Calculated properties

A surface Mg atom (bonded to 5 O, and to Cl of the adsorbate; 0.2 Å above the adsorbate-free surface's top heavy atom) beside reacted HCl (split into Cl (on Mg) and H (on O)) on pristine MgO (100) facet (coverage 0.71 per nm²) was studied in r2SCAN ΔSCF on r2SCAN+rVV10 geometries (remark: its lab check passed, but had no case like this; other products may be lower), where its Mg 2p3/2 core-level shift with respect to the substrate line equals 0.71 eV, its initial-state contribution to the Mg 2p3/2 core-level shift relative to the substrate peak equals 0.51 eV and its ΔBE_final(Mg 2p3/2) vs. substrate peak equals 0.20 eV. A Mg atom (in Cl3HfMgO; bonded to O, and to 4 O of the surface) of the adsorbed product of the step Mg-O-H* + HfCl4 → Mg-O-HfCl3* + HCl (earlier: MgCp2 binds at O-H and loses Cp as CpH, then H2O replaces the grafted group's Cp with OH, releasing CpH) on (101) face of alpha-cristobalite SiO2 carrying 4.9 hydroxyls per square nanometre as single silanols (coverage 0.61 per nm²) was studied in HSE06 ΔSCF on r2SCAN+rVV10 geometries (remark: not checked against measurements; the product may have lower forms), where its core-level Mg 2p3/2 binding-energy shift (relative to Mg bonded to 10 C in gaseous MgCp2) equals -0.02 eV.